Calculated properties

Q: What does r2SCAN+rVV10 give for ZnSn2SiO5 (space group P21)?
A: The mass density is 5.06 g cm⁻³, the energy above the lowest-energy combination of other phases is 60 meV/atom and the energy of cohesion is 5.07 eV atom⁻¹.

Q: What does r²SCAN give for Ca2 H6 Ru1 (space group Fm-3m, no. 225)?
A: The shear modulus is 45 GPa and the tensile modulus is 108 GPa.

Task: estimate the r²SCAN result for Ge1 W6 (space group P4/nmm, no. 129).
Answer: mass density 17.32 g cm⁻³, energy above the lowest-energy combination of other phases 92 meV/atom, energy of cohesion 7.29 eV atom⁻¹ and total density of states (TDOS) at E_F 0.43 per eV per atom

Task: estimate the PBEsol+DMFT at 600 K with a fixed double counting result for HoCrCoSi2 (space group P4/nmm) (double counting: fixed, bands: pbesol, kelvin: 600) (remark: 4f levels left out).
Answer: magnetic-ion character at the poorer band edge in DMFT, set to 0 if gapless or if a wide band determines the gap 0.00 %

Task: estimate the r²SCAN result for N1 Na1 O6 Sb2 Si2 (space group R32, no. 155).
Answer: ΔH_f -1.9 eV atom⁻¹

Q: What does r²SCAN give for H1 Ru3 (space group P6_3/mmc, no. 194)?
A: The net magnetic moment μ is 0.0 μB per atom.

Q: What does r²SCAN give for Ba1 Ge2 O4 (space group R-3, no. 148)?
A: The ΔH_f is -2.0 eV atom⁻¹.

Q: What does r²SCAN give for silicon pyrophosphate (space group C2/c, no. 15)?
A: The mass density is 3.21 g cm⁻³, the energy above the lowest-energy combination of other phases is 38 meV/atom and the energy of cohesion is 5.60 eV atom⁻¹.
When SiP2O7 (AIII, monoclinic, P21/c) is measured, the density is 3.046 g/cm³ (single crystal, X-ray density, X-ray diffraction).

Task: estimate the r2SCAN+rVV10 result for Bi2 Mn1 S6 Sn1 (space group C2/m, no. 12).
Answer: net magnetic moment μ 0.0 μB per atom

Q: What does r2SCAN+U give for ZnNiFe4O8 (space group F-43m)?
A: The net magnetic moment μ is 1.3 μB per atom.
Experimentally, Zn0.5Ni0.5Fe2O4 (alloy, spinel, Fd-3m) has a saturation moment per atom of 0.714 μB (low temperature).

Task: estimate the HSE result for Ca6 F24 Pd5 Rh1 (space group P-1, no. 2).
Answer: maximum local magnetic moment 0.51 μB, volume magnetization μ_0M 0.00 T and ferromagnetic stabilization energy relative to the lowest competing magnetic order -113 meV per magnetic atom

Task: estimate the r2SCAN+U result for Fe3 Mo1 O6 (space group Ia-3, no. 206).
Answer: ΔH_f -1.7 eV atom⁻¹